| Compound | Space group | Case | Functional | Remark | Result |
|---|---|---|---|---|---|
| a-InGaZnO4 (cooling rate 270 K/ps) | - | O atom (of a hydroxyl; neighbours Zn at 1.96 Å (which has 4 O), Zn at 1.99 Å (4 O), Zn at 2.16 Å (5 O); H at 0.990 Å; 0.99 Å from the defect) at an O vacancy holding two H (charge +2; as one H on metal and a hydroxyl; the missing O was bonded to 2 Ga and 1 Zn; nearest metals Ga at 1.8 Å, Zn at 1.9 Å, Ga at 2.4 Å, In at 2.8 Å and Zn at 3.6 Å) | LAK ΔSCF on r2SCAN geometries | a learned potential made the glass; includes a lasting rearrangement of the glass; without the cell's charged background, about 0.2 eV higher per unit of positive charge | ΔBE(O 1s) relative to the O mean in the defect-free film 2.14 eV |
| Si(111) with a single hydrogen atom chemisorbed on each first-layer silicon atom | - | etch step (*Si)SiHCl2 + HCl(g) → *SiH + SiHCl3(g) (HCl breaking the last Si-Si back bond), 1.15 nm² slab model | HSE06-D3(BJ)//r2SCAN+rVV10 | its k-points omit Γ, so the gap may be too wide | lowest unoccupied eigenvalue of the reacted slab, referenced to the vacuum level, with no gas-phase products present -3.42 eV |
| Si-rich a-SiN:H with 13 at.% H (Si52N56H16 model) | - | reaction Si-N + H2 → Si-H + H-N of one molecule with one Si-N bond, for one representative 1.75 Å Si–N bond, attacked Si coordinated by 4 N, leaving N by 3 Si, at 125° and 127° to the breaking bond | rev-vdW-DF2 on r2SCAN+rVV10 geometries | barely checked against measurements; the glass is a bond-switching model; other bonds change too; probably about 0.2 eV too low, to judge by coupled cluster on molecules; the highest of 2 saddles; a higher saddle may lie on the way | energy of the transition state with respect to the separated reactants (free molecule and glass) 2.52 eV; activation barrier ΔE‡ referenced to the molecule's most stable precursor state at the bond 2.68 eV |
| excess chlorine atom in a-WN | - | average over simulation cells, zero-point energy not included | DFT (r2SCAN) | not checked against measurements; a most stable site has a host atom moved to another place, and a lower one may have been missed; the glass itself settled at a site, which makes this unsure; a learned potential made the glass | ΔE_sol per atom from Cl2(g) at the lowest-energy site -0.06 eV |
| hydrogenated amorphous silicon carbonitride (SiCN:H) with 21% H (modelled as Si46N32C26H28) | - | one HF molecule, at one cell's bottleneck, centred 1.75 Å from the nearest atom of the undisturbed glass, closest contact F to H 1.82 Å | transition-state theory on r2SCAN+rVV10 | not checked against measurements; the glass is a bond-switching model; may hold only below about 10^-1 Pa; for the intact gas, which may also react with the glass; the gas reacts beyond the saddle; one of the path's saddles is unconfirmed, so the barrier may be too low; uncertain by an order of magnitude or more; a real film may be far more permeable | decadic logarithm of the gas permeability coefficient in mol·m⁻¹·s⁻¹·Pa⁻¹ for that cell at infinite dilution and 25 °C -21.0 |
| VAl10 | Fd-3m | - | rev-vdW-DF2 | - | mean atomic volume 17.1 Å³ per atom |
| interstitial H near the interface of Hf0.5Zr0.5O2/SiO2 on Si(001) | - | 1.4 Å into the amorphous Hf0.5Zr0.5O2 from interface 3, the second interface of SiO2 with Hf0.5Zr0.5O2, bonded to 1 O at charge +1, bonded to 2 Hf + 1 Zr at charge -1 | TASK | one site in one model; includes a wider rearrangement of the stack; its depth differs with its charge; the same calculation in HSE06 missed its lab check | defect level (+1/-1) above EV of silicon 0.15 eV |
| low quartz (SiO2) | - | defect pair of an oxygen interstitial and silicon-site phosphorus, lowest-energy configuration for each charge state | DFT (r2SCAN) | not checked against measurements | defect relaxation volume in charge state +1 at EF = E_VBM 6.7 Å³; relaxation volume in charge state +1 with the Fermi level at the conduction band minimum 21.6 Å³; linear strain dependence of the formation energy under in-plane biaxial tension on (001), defect charge +1, Fermi level pinned at the valence band edge 10 meV/%; strain derivative of the defect formation energy for uniaxial stress along [100] (tensile strain positive), charge state +1, EF at the VBM, minimum over defect orientations -2 meV/%; formation energy change per unit tensile strain under [100] uniaxial stress, highest value over orientations, q = +1, EF at the valence band maximum 10 meV/% |
| bare Mo(110) | - | O atom (bonded to C, and to Mo of the surface; accepting an H bond from O) of intact adsorbed acetylacetone (enol), coverage 0.89 per nm² | RPBE ΔSCF on r2SCAN+rVV10 geometries | not checked against measurements | core-level O 1s binding-energy shift (relative to O bonded to C in gaseous Hacac, after adding the adsorbate-free surface's work function) -1.51 eV |
| antipolar orthorhombic (Pbca) HfO2 | - | clamped to the polar phase's (111) plane at +3% biaxial strain, in its own lowest orientation | r2SCAN+rVV10 | not checked against measurements | minimum pseudocubic lattice parameter 5.070 Å; median of the three pseudocubic lattice parameters 5.104 Å; longest cell edge in the pseudocubic setting 5.286 Å |
| CpH adsorbed on Si-terminated PtSi(011) (axes b < a < c) | - | - | r2SCAN+rVV10//rev-vdW-DF2 | the same calculation in rev-vdW-DF2 missed its lab check on binding energies | ΔG of adsorption at 200 °C and a pressure of 10 Pa, harmonic adsorbate model -1.16 eV; ΔG of adsorption at 300 °C and a pressure of 10 Pa, harmonic adsorbate model -0.88 eV; ΔG of adsorption at 400 °C and a pressure of 10 Pa, harmonic adsorbate model -0.60 eV |
| polar o-HfO2 with 3.12% of the cations replaced by Mg and 1.56% of the O sites left vacant as compensation | - | (001)-oriented film at -2% biaxial strain, single Hf31MgO63 special quasirandom structure | r2SCAN+rVV10 | - | V/N_cation 32.21 Å³; avg. polar displacement of anions vs. ideal fluorite lattice sites 0.288 Å; average in-plane stress (positive = tensile, negative = compressive) -10.2 GPa |
| Ta | Im-3m | under a constant hydrostatic pressure of 4 GPa, in tension along [100], other stresses relaxed, stress and strain counted from the hydrostatic state | DFT (r2SCAN) | - | strain perpendicular to both the pulling direction and [010] at 15% axial extension -5.0 %; strain perpendicular to both the pulling direction and [010] at 16.5% axial extension -5.4 %; strain perpendicular to both the pulling direction and [010] at 17.5% axial extension -5.8 %; strain perpendicular to both the pulling direction and [010] at 18.1% axial extension -6.0 %; strain perpendicular to both the pulling direction and [010] at 18.8% axial extension -6.2 %; strain perpendicular to both the pulling direction and [010] at 20% axial extension -6.7 % |
| w-AlN | - | aluminum-site manganese, charge state 0, 4 unpaired spins, isotropic average | PBEsol (partly with r2SCAN force constants) + T-matrix and Boltzmann transport | the same calculation in r2SCAN missed its lab check; leaves out scattering by the defect's spin or reorientation; sensitive to a small gap between the defect's levels | κL at room temperature with 1 × 10¹⁷ defects/cm³ 311 W/(m K); κ_lat(300 K) at a defect concentration of 1×10¹⁸ cm⁻³ 302 W/(m K); lattice heat conductivity for 1 × 10¹⁹ defects per cubic centimeter at room temperature 245 W/(m K); κph (T = 300 K, N_def = 1 × 10²⁰ cm⁻³) 125 W/(m K); kL (300 K, defect conc. 1e21 cm⁻³) 40.2 W/(m K) |
| hexagonal ZrB2 | No. 191 | AlB2 structure, sheared on the (0001) plane in the [1-100] direction, all other stresses zero | DFT (r2SCAN) | - | Zr-B bond length (most elongated bond of this type) under a shear strain of 17.5% 2.824 Å; Zr-B bond length (most elongated bond of this type) under a shear strain of 21% 2.887 Å |
| threefold-coordinated Si defect (bonded to three Si) to which F is added, near the interface of HfO2 on (001)-oriented Si | - | 0.6 Å below the upper HfO2/Si(001) interface (interface 1), in the Si | hybrid DFT (HSE06) | one site in one model; the site was built around H, so may be tight; a lower structure may be missing; not checked against measurements | energy of passivation with F2 molecules as the source or sink of atoms (EF midway between the Si VBM and CBM, negative if exothermic) -4.55 eV; passivation energy with HF, releasing 1/2 H2 (negative if exothermic, Fermi level at Si midgap) -1.64 eV |
| gas-phase reaction SiMe4 + NH3 → SiMe3(NH2) + CH4 | - | - | CCSD(T)//PBE0-D3(BJ) | not checked against measurements; the barrier from the reactants' complex may be much higher | enthalpy of activation at 298 K (one step, relative to separated reactants) 223.2 kJ mol⁻¹ |
| gas-phase dissociation GaMeBr⁺ → GaBr⁺ + CH3 | - | - | ωB97M-V//ωB97X-D3(BJ) | not checked against measurements | D(0 K) 3.58 eV |
| gaseous AgCl(C2H4) | - | name: chloro(ethylene)silver | ωB97M-V without VV10//ωB97X-D3(BJ) | - | magnitude of the dipole moment 7.59 D |
| SiF/CoSi(100), Co/Si-terminated surface | - | lateral cell area: 1.17 nm² | rev-vdW-DF2 | - | surface work function at 6.8 adsorbates/nm² 6.04 eV; layer-averaged Bader charge of the adsorbates at a surface density of 6.8 nm⁻² 0.18 e; surface work function at 8.5 adsorbates/nm² 6.25 eV; layer-averaged Bader charge of the adsorbates at a surface density of 8.5 nm⁻² 0.17 e; surface work function at 10.2 adsorbates/nm² 6.35 eV; layer-averaged Bader charge of the adsorbates at a surface density of 10.2 nm⁻² 0.17 e |
| cubic RuSi | No. 221 | O_i diffusion, in 1 bar H2O + 1 bar H2, dilute limit assumed, compound phases excluded | r2SCAN + harmonic transition-state theory | not checked against measurements; reaching this path from the most stable site may cost more | log₁₀[Φ/(atoms m⁻¹ s⁻¹)] at 100 °C -41.0; log₁₀[Φ/(atoms m⁻¹ s⁻¹)] at 400 °C -13.6; log₁₀[Φ/(atoms m⁻¹ s⁻¹)] at 800 °C -0.7 |
| hydroxylated (-111) surface of monoclinic ZrO2, with 4.5 bridging OH groups per nm² | - | reaction O-H* + Ru(EtCp)2 → O-Ru(EtCp)* + EtCpH (Ru(EtCp)2 = bis(ethylcyclopentadienyl)ruthenium) at a full inhibitor layer of trimethoxy(propyl)silane (bound by Si(nPr)(OMe)3 + H* → SiC5H13O2* + CH4O; 2.3 per nm²), less one molecule per cell,, 1.33 nm² periodic slab, gas held at 10 Pa | transition-state theory on optB88-vdW//r2SCAN+rVV10 | not checked against measurements; with estimated vibrations | Ea(from adsorbed state, 250 °C) in the Arrhenius rate law 2.88 eV; log k (base 10, k in s⁻¹) for the surface reaction from the adsorbed state at 250 °C -15.3; log kb (base 10, backward reaction, s⁻¹) at 250 °C 8.2; log10 of the reactive uptake coefficient at 250 °C -20.7 |
| amorphous ternary oxide containing gallium and zinc in a mole ratio of 1 to 2 | - | Zn atom (bonded to 4 O at 1.92 to 2.05 Å) (the higher in coupling of 2 such), defect-free, melt-quenched sample 2 | LAK on r2SCAN geometries | such values missed their lab check; a learned potential made the glass | ⁶⁷Zn NMR quadrupolar coupling parameter C_Q 9.1 MHz |
| Cl occupying a single Al vacancy 2.7 Å below the γ-TiAl(110) surface with Al termination | - | orientation in four-atom-cell notation, Cl does not stay on the site upon relaxation | rev-vdW-DF2 | this method missed its lab check on pure metals | substitutional formation energy E_f (μ_Cl from gaseous HCl minus 1/2 H2, μ_Al from bulk solid Al) 2.11 eV; segregation energy ΔE_seg referenced to a like site 5.5 Å beneath the surface (negative values favour this site) -0.06 eV |